Compound; Space group; Case; Functional; Longitudinal modulus, as AMSET was given it [GPa]
W₃TeO₁₂; P1, no. 1; -; strained cells' stresses (r2SCAN+U); 170
MgCdSn2As4; I-4; -; strained cells' stresses (r2SCAN+rVV10); 90
K₂PtO₂; Immm, no. 71; -; strained cells' stresses (r2SCAN+rVV10); 93
NaInSe₂; R-3m, no. 166; -; strained cells' stresses (r2SCAN+rVV10); 84
Mg₂AsN₃; Cmc2₁, no. 36; -; strained cells' stresses (r2SCAN); 245
CdZn₂Te₃; Cc, no. 9; -; strained cells' stresses (r2SCAN+rVV10); 76
Ca3SnF2; Pnma; temperature: 600, bands: hse06, carriers: holes, doping: 19; strained cells' stresses (r2SCAN); 83
BaCaSn; Pnma, no. 62; temperature: 300, bands: hse06, carriers: electrons, doping: 19; strained cells' stresses (r2SCAN); 56